Computed values

the reaction HCOOH* → HCOO* + H* on Mo(110) precovered with 2.3 (EtCp) per nm², 1.75 nm² cell by optB88-vdW//rev-vdW-DF2 (remark: the same calculation in rev-vdW-DF2 missed its lab check on clean surfaces' barriers; any barrier to entering the layer is left out) -> transition-state energy referenced to the vapour-phase reactant -1.09 eV
O vacancy with added Cl near the SiO2–Si3N4 interface, 0.2 Å into the amorphous Si3N4 from interface 1 by DFT (r2SCAN) (remark: one site in one model; the defect moves or rebonds away from this site; not checked against measurements) -> binding energy of Cl relative to a free Cl atom (positive if bound), charge state +1 before and after binding 4.67 eV, binding energy of Cl relative to a free Cl atom (positive if bound), Fermi level at midgap of amorphous Si3N4 2.51 eV
In-Ga-Zn oxide (amorphous, 1:4:1 metal atomic ratio), O atom (bonded to 1 Ga and 1 Zn; to 1 In, 1 Ga and 1 Zn without the defect; 1.43 Å from the defect) at interstitial H (charge -1; as a hydroxyl; nearest metals Zn at 2.4 Å, Ga at 2.5 Å, In at 2.6 Å, Zn at 2.7 Å and Zn at 2.7 Å) by DFT (r2SCAN) (remark: such values missed their lab check; a learned potential made the glass; it may ionize in a larger cell; metals trap two of the electrons, and in HSE06 such forms are almost never as stable as charge +1) -> oxygen-17 quadrupolar coupling C_Q -5.98 MHz, asymmetry parameter of the nuclear quadrupole interaction 0.39
rhombohedral barium titanium oxide (R3m, #160), Pd-for-Ti substitution (Pd_Ti) by r2SCAN with HSE06 band edges (remark: less sure for a partly filled d or f shell; a lower state may be missing; the host's gap is unsure) -> E(−3/−2) - E_VBM 3.48 eV, E_CBM - E(−3/−2) 0.48 eV
AlN(10-10), with one NH2 on each top Al and one H on each top N, Cl atom (bonded to Si; accepting 2 H bonds from N; one of 2 alike) of intact adsorbed SiCl4, coverage 1.08 per nm² by r2SCAN ΔSCF on r2SCAN+rVV10 geometries (remark: its lab check passed, but had no case like this) -> Cl 2p3/2 BE (vs. E_vac of the adsorbate-free surface, one-point calibration to experiment) 202.45 eV
aqueous SiF3-OSi(OH)3 + HF2⁻ reaction (Si–O cleavage, SiO2 cluster model), 1 further explicit water, etchant at 1 mol/L, associative path by DLPNO-CCSD(T)/CBS//B3LYP-D4 plus ωB97M-V/SMD solvation (remark: this method missed its lab check; with so few waters the separated reactants lie too high, so the etchant seems too reactive) -> Int3 adduct free energy vs. free reactants (25 °C) -38.3 kJ/mol, Gibbs free energy of the fourth transition state (Si-O bond cleavage) relative to the separated reactants at 25 °C -28.7 kJ/mol, Gibbs free energy of the product complex relative to the separated reactants at 25 °C -45.3 kJ/mol
CNTi2 (I4_1/amd, #141), B bound to the Ti vacancy, B next to 1 N and 2 C by RPBE on rescaled r2SCAN geometries (remark: not checked against measurements) -> vacancy trapping energy of interstitial boron neglecting zero-point energy (positive when trapping is favorable) 3.90 eV, Eb(B–vacancy) for interstitial B (positive = bound, incl. r²SCAN ZPE) 3.92 eV
4H-carborundum, pair made of N at an interstitial site and an As-for-Si substitution (N_i–As_Si), in its lowest form at each charge by DFT (r2SCAN) (remark: the pair may not be bound; not checked against measurements) -> algebraically smallest eigenvalue of Pij, the elastic dipole tensor, in the +2 charge state with EF at the valence-band edge (positive if the crystal expands) 8.9 eV, intermediate principal value of the elastic dipole tensor (positive = expansive) for charge state +2, Fermi level at the VBM 14.5 eV, maximum eigenvalue of the elastic dipole tensor Pij for q = +2 and EF = E_VBM (positive = expansive) 32.7 eV
bare Ag(111), ordered monolayer of the phosphonic acid C11H25O3P (R-PO(OH)2 → RPO3H* + ½ H2, R = undecyl), 3.97 molecules per nm², 2 per cell by rev-vdW-DF2 (remark: not checked against measurements) -> SAM formation energy per molecule vs the unfunctionalized surface and gas-phase precursor (negative if exothermic) -1.95 eV, SAM formation energy per area vs the unfunctionalized surface and gas-phase precursor (favorable when negative) -7.8 eV/nm², Φ_bare 4.80 eV
Σ9 (221)[1-10] symmetric tilt GB in fcc Ir with substitutional Th, one Th atom per 0.45 nm² of boundary, pulled along its normal at 0 K with the lateral lattice held, 76-site bicrystal 5.4 Å across at its narrowest with boundaries 13 Å apart, strain counted from the clean bicrystal's length, tension positive by DFT (r2SCAN) (remark: not fully relaxed; a rearranged structure's, as it has already given way in part) -> axial stress at an applied strain of 18% 14.8 GPa, axial stress at an applied strain of 21% 13.5 GPa
single Ag adatom on diamond(111) with one H on each top C atom by transition-state theory on rev-vdW-DF2 (remark: the same calculation in r2SCAN+rVV10 missed its lab check on barriers; a barrier under about 0.01 eV isn't resolved; the prefactor is assumed, and may be tenfold off; only a scale, as the barrier is under 3 kT) -> jump rate per path along the easiest diffusion direction at 25 °C 5.5e+12 s⁻¹, jump rate per path along the easiest diffusion direction at 100 °C 7.1e+12 s⁻¹, jump rate per path along the easiest diffusion direction at 250 °C 1e+13 s⁻¹, jump rate per path along the easiest diffusion direction at 400 °C 1.3e+13 s⁻¹
hafnon (hafnium orthosilicate), pair made of an Y-for-Hf substitution and an Al-for-Si substitution (Y_Hf–Al_Si), charge -1, spin 1/2, about Cs symmetry, nucleus: Hf with 8 O at 2.02 to 2.30 Å, 4.47 Å from the atom with the most spin by DD-PBE0 on HSE06 geometries (remark: the isotropic part lacks core polarization) -> A_iso(¹⁷⁷Hf) -1.45 MHz, ¹⁷⁷Hf anisotropic hyperfine parameter b (A∥ = a + 2b) -0.05 MHz
HCOOH* + Cl* → HCOO* + HCl* over Ru(0001) at an Cl precoverage of 5.9 per nm², 1.02 nm² cell by harmonic transition-state theory on r2SCAN+rVV10//rev-vdW-DF2 (remark: the same calculation in rev-vdW-DF2 missed its lab check on clean surfaces' barriers; the saddle is mainly another motion than the bond's breaking) -> log10 of the forward rate constant in s⁻¹ at 200 °C, per site at unit coverages 3.3, log10 of the forward rate constant in s⁻¹ at 300 °C, per site at unit coverages 4.9, log10 of the forward rate constant in s⁻¹ at 400 °C, per site at unit coverages 5.9, log10 of the reverse reaction rate per site in s⁻¹ at unit coverages and 300 °C 6.9
the reaction SiH3I* → SiH3* + I* on Si-terminated Mo5Si3(110) by RPBE//rev-vdW-DF2 (remark: not checked against measurements) -> ΔE_rxn (species adsorbed separately) -1.08 eV
clean m-HfO2(-111), O atom (bonded to C and Si, and to Hf of the surface; one of 3 alike) of intact adsorbed Si(OEt)4, coverage 0.76 per nm² by r2SCAN ΔSCF on r2SCAN+rVV10 geometries (remark: not checked against measurements) -> shift in oxygen 1s binding energy from that of oxygen bonded to carbon and silicon in tetraethoxysilane vapour 0.27 eV, initial-state part of the O 1s shift (relative to O bonded to C and Si in gaseous Si(OEt)4) 1.79 eV, final-state (screening) part of the O 1s shift (relative to O bonded to C and Si in gaseous Si(OEt)4) -1.52 eV
clean (101)-oriented anatase-type TiO2 surface, Al atom (bonded to 2 C and Cl, and to O of the surface) of intact adsorbed AlMe2Cl, coverage 0.86 per nm² by r2SCAN on r2SCAN+rVV10 geometries -> ground-state Bader charge of Al 2.33 e, final-state Bader charge of Al, including the core-hole charge 2.47 e, Bader electrons gained by the adsorbate upon core-hole creation (overestimates the charge transfer) 0.22